1. a-InGaZnO4 (cooling rate 3 K/ps), O atom (bonded to 1 In and 3 Zn; 3.50 Å from the defect) at interstitial H (charge +1; as a hydroxyl; nearest metals Zn at 2.4 Å, Zn at 2.4 Å, In at 2.5 Å, Ga at 2.6 Å and Ga at 2.9 Å): HSE06 on r²SCAN geometries (remark: such values missed their lab check; a learned potential made the glass; includes a lasting rearrangement of the glass; the sign means little, as η is near 1) C_Q (e²qQ/h) of ¹⁷O -2.33 MHz
2. amorphous InGaO_x (In/Ga = 1/5), O atom (bonded to 3 Ga; 2.58 Å from the defect) at an O vacancy holding one H (charge -1; as H on metal; the missing O was bonded to 3 Ga; nearest metals Ga at 1.8 Å, Ga at 1.9 Å, Ga at 2.2 Å, Ga at 3.3 Å and Ga at 3.9 Å): LAK on r²SCAN geometries (remark: such values missed their lab check; a learned potential made the glass; metals trap two of the electrons, and in HSE06 such forms are almost never as stable as charge +1) C_Q (e²qQ/h) of ¹⁷O 5.87 MHz
3. amorphous In-Ga-Zn oxide (In:Ga:Zn = 10:1:1), O atom (bonded to 3 In and 1 Ga at 1.90 to 2.27 Å), defect-free, quenched sample 3: r²SCAN with semicore states (remark: such values missed their lab check; a learned potential made the glass) C_Q (e²qQ/h) of ¹⁷O -2.73 MHz